{"compound": "O on N's site in a stack of monoclinic HfO2(010) between TiN(001) electrodes", "system": "4.2 Å inside the electrode from interface 2, at a site bonded to 6 Ti, 9.4×10¹³ per cm²", "method": "LAK", "remark": "one site in one model; only its sign was checked against measurements", "ΔΦe, positive for increasing effective work function [eV]": 0.01}
{"compound": "Mg substituting for Si in a stack of amorphous SiO₂ sandwiched between Mo(110) electrodes, with 1.8 nm⁻² of excess O", "system": "in a-SiO₂, 3.2 Å from the outermost atomic plane of the electrode at interface 1, coordinated by 4 O, 8.9×10¹³ cm⁻²", "method": "DFT-PBEsol", "remark": "one site in one model; includes another atom's leaving its site; includes a wider rearrangement of the stack; only its sign was checked against measurements", "ΔΦe, positive for increasing effective work function [eV]": -0.10}
{"compound": "an O vacancy in a stack of amorphous Al2O3 between W(110) electrodes", "system": "1.4 Å from the electrode's outer plane at interface 1, at a site bonded to 1 Al + 3 W, 8.8×10¹³ per cm²", "method": "LAK", "remark": "one site in one model; another form of the defect shifts it differently; only its sign was checked against measurements", "ΔΦe, positive for increasing effective work function [eV]": -0.36}
{"compound": "Y on Hf's site in a stack of orthorhombic Hf0.5Zr0.5O2 between TiN(111) electrodes with 5.6 more O per nm²", "system": "2.9 Å from the electrode's outer plane at interface 1, at a site bonded to 7 O, 6.3×10¹³ per cm²", "method": "DFT-r2SCAN", "remark": "one site in one model; the oxide holds a little charge at the Fermi level; only its sign was checked against measurements", "ΔΦe, positive for increasing effective work function [eV]": 0.11}
{"compound": "interstitial O in a stack of amorphous Al2O3 between TiN(001) electrodes with 5.2 more O per nm²", "system": "1.7 Å from the electrode's outer plane at interface 1, 8.6×10¹³ per cm²", "method": "DFT-r2SCAN", "remark": "one site in one model; the defect moves or rebonds away from this site; includes another atom's leaving its site; includes a wider rearrangement of the stack; only its sign was checked against measurements", "ΔΦe, positive for increasing effective work function [eV]": -0.50}
{"compound": "interstitial O in a stack of monoclinic HfO2(010) between Mo(110) electrodes", "system": "3.4 Å inside the electrode from interface 1, 9.4×10¹³ per cm²", "method": "DFT-PBEsol", "remark": "one site in one model; only its sign was checked against measurements", "ΔΦe, positive for increasing effective work function [eV]": 0.01}
{"compound": "Mo vacancy in a stack of amorphous Al2O3 between Mo(110) electrodes", "system": "interface 1, first electrode layer from the oxide, 3 aluminum and 10 molybdenum neighbours, N = 8.9×10¹³ cm⁻²", "method": "LAK", "remark": "one site in one model; the defect moves or rebonds away from this site; includes a wider rearrangement of the stack; only its sign was checked against measurements", "ΔΦe, positive for increasing effective work function [eV]": 0.47}
{"compound": "extra H atom at an interstitial site in an amorphous ZrO₂ stack between TiN(001) electrodes, O-enriched by 5.2 per nm²", "system": "2.0 Å from the outermost atomic plane of the electrode at interface 1, 8.6×10¹³ cm⁻²", "method": "LAK", "remark": "one site in one model; only its sign was checked against measurements", "ΔΦe, positive for increasing effective work function [eV]": -0.11}
{"compound": "substitutional F at the O site in an amorphous Al₂O₃ stack between TaN(001) electrodes with 4.8 extra O/nm²", "system": "N = 8.0×10¹³ cm⁻², 2.1 Å from the electrode's outermost plane at interface 1, site with 2 Al and 1 Ta bonds", "method": "DFT-r2SCAN", "remark": "one site in one model; only its sign was checked against measurements", "ΔΦe, positive for increasing effective work function [eV]": -0.16}
{"compound": "substitutional C at the O site in an amorphous SiO₂ stack between TiN(001) electrodes with 1.7 extra O/nm²", "system": "N = 8.6×10¹³ cm⁻², 2.7 Å from the electrode's outermost plane at interface 1, site with 2 Si and 1 Ti bonds", "method": "DFT-PBEsol", "remark": "one site in one model; the defect moves or rebonds away from this site; includes another atom's leaving its site; another form of the defect shifts it differently; only its sign was checked against measurements", "ΔΦe, positive for increasing effective work function [eV]": 0.48}
{"compound": "Si on Hf's site in a stack of monoclinic HfO2(010) between W(110) electrodes with 5.6 more O per nm²", "system": "2.0 Å from the electrode's outer plane at interface 1, at a site bonded to 6 O, 9.4×10¹³ per cm²", "method": "DFT-PBEsol", "remark": "one site in one model; includes another atom's leaving its site; includes a wider rearrangement of the stack; another form of the defect shifts it differently; only its sign was checked against measurements", "ΔΦe, positive for increasing effective work function [eV]": 0.23}
{"compound": "Si on Ru's site in a stack of amorphous HfO2 between Ru(0001) electrodes", "system": "interface 1, first electrode layer from the oxide, 1 hafnium and 9 ruthenium neighbours, N = 10.5×10¹³ cm⁻²", "method": "DFT-PBEsol", "remark": "one site in one model; only its sign was checked against measurements", "ΔΦe, positive for increasing effective work function [eV]": -0.06}
{"compound": "oxygen interstitial in an ruthenium(0001)/amorphous Al₂O₃/ruthenium(0001) stack", "system": "1.4 Å from the outermost atomic plane of the electrode at interface 2, 10.5×10¹³ cm⁻²", "method": "LAK", "remark": "one site in one model; only its sign was checked against measurements", "ΔΦe, positive for increasing effective work function [eV]": -0.05}
{"compound": "V_O in a TaN(001)-electrode stack of amorphous HfO₂", "system": "N = 8.0×10¹³ cm⁻², 1.9 Å from the electrode's outermost plane at interface 2, site with 2 Hf and 1 Ta bonds", "method": "DFT-PBEsol", "remark": "one site in one model; the defect moves or rebonds away from this site; includes a wider rearrangement of the stack; another form of the defect shifts it differently; only its sign was checked against measurements", "ΔΦe, positive for increasing effective work function [eV]": 0.20}
{"compound": "O vacancy (V_O) in an MIM stack of amorphous SiO₂ with Pt(111) electrodes", "system": "in a-SiO₂, 3.8 Å from the outermost atomic plane of the electrode at interface 1, coordinated by 2 Si, 9.9×10¹³ cm⁻²", "method": "LAK", "remark": "one site in one model; includes a wider rearrangement of the stack; run without spin; only its sign was checked against measurements", "ΔΦe, positive for increasing effective work function [eV]": 0.02}
{"compound": "C_O substitutional defect in an Pt(111)/amorphous HfO₂/Pt(111) metal-insulator-metal stack", "system": "N = 9.9×10¹³ cm⁻², 1.2 Å from the electrode's outermost plane at interface 1, site with 2 Hf and 1 Pt bonds", "method": "DFT-PBEsol", "remark": "one site in one model; the defect moves or rebonds away from this site; includes another atom's leaving its site; includes a wider rearrangement of the stack; only its sign was checked against measurements", "ΔΦe, positive for increasing effective work function [eV]": 0.06}